First-principles data

## NiSiO3 in R-3
r²SCAN+U results
theoretical VBM–CBM gap: 4.1 eV

## perovskite manganese metastannate in Pnma, #62
r²SCAN+U results
maximum local magnetic moment: 4.20 Bohr magnetons
saturation magnetic polarisation J_s: 0.00 T
energy gain of the FM state over the most stable alternative spin configuration: -13 meV per magnetic atom

## wurtzite GeSi in P6₃mc, #186, temperature: 300
r²SCAN results
lattice thermal conductivity along the most conductive direction at 300 K (BTE, r2SCAN): 118.49 W/m-K
directionally averaged lattice thermal conductivity κ_l at 300 K for a monoisotopic composition (Peierls–Boltzmann equation, r2SCAN): 158.77 W/m-K
4ph scattering rate Γ_4ph normalised by the total rate for heat-carrying modes at 300 K (BTE with r2SCAN force constants): 12.2 %
phonon mean free path at which the normalized cumulative κ_L reaches 0.5 (BTE with r2SCAN, T = 300 K): 736.7 nm
lattice thermal conductivity κ_a at 300 K from r2SCAN BTE calculations: 118.49 W/m-K
b-axis lattice thermal conductivity at 300 K from the Boltzmann transport equation with r2SCAN: 118.49 W/m-K

## LiCuO2 in C2/m, temperature: 300
Boltzmann equation in r²SCAN+U results
r2SCAN+U BTE lattice thermal conductivity κ_lat at 300 K, averaged over x, y and z: 15.47 W/m-K
lattice thermal conductivity along the least conductive direction at 300 K (r2SCAN+U): 5.79 W/m-K
κ_lat anisotropy (most conductive over least conductive direction) at T = 300 K calculated with r2SCAN+U: 5.7
r2SCAN+U average phonon linewidth-to-frequency ratio at 300 K: 3.6 %
proportion of κ_lat due to intermode phonon tunnelling at 300 K (Boltzmann transport, r²SCAN+U): 2.04 %

## Be₂BPN₄ in Pc, #7
HSE results
κ_lat (a axis, 300 K, HSE06 BTE): 215.65 W/m-K
κ_L along b at 300 K (BTE, HSE06): 222.11 W/m-K
c-axis lattice thermal conductivity at 300 K from the Boltzmann transport equation with HSE06: 239.35 W/m-K
phonon mean-free-path at a normalised accumulated thermal conductivity of 0.5 at 300 K (Peierls–Boltzmann equation, HSE06): 252.1 nm
isotropic average of κ_l at 300 K in the absence of isotopic disorder (HSE06 Boltzmann transport calculation): 231.52 W/m-K
four-phonon scattering fraction for heat-carrying phonons at 300 K (BTE, HSE06): 1.4 %

## NaCaAg₄ in F4̄3m, #216
r²SCAN results
mass per unit volume: 6.44 g/cm3
energy relative to competing phases: 2 meV/atom
E_coh: 2.62 eV per atom
DOS at the Fermi level: 0.40 per eV per atom

## Mg₃MoO₆(101̄7) surface in R3, #146
r²SCAN results
surface energy σ: 1.1 J/m²

## CuZnAlWN₄ in I4̄, #82
HSE results
theoretical E_g (direct): 2.52 eV
mass per unit volume: 7.00 g/cm3
energy relative to competing phases: 111 meV/atom

## Li5Sc4NbRh4CdSn5 in I-4
r²SCANh results
formation enthalpy: -0.7 eV per atom

## Ti₁₀GeSi₅ in I422, #97
r²SCAN results
mass per unit volume: 4.69 g/cm3
energy relative to competing phases: 41 meV/atom
E_coh: 5.38 eV per atom
DOS at the Fermi level: 0.53 per eV per atom

## LiTaWO₆ in R3, #146
r²SCAN results
mass per unit volume: 7.46 g/cm3
energy relative to competing phases: 16 meV/atom
E_coh: 6.49 eV per atom

## CrThAsO₆ in P3̄1c, #163
r²SCAN+U results
bulk modulus: 196 GPa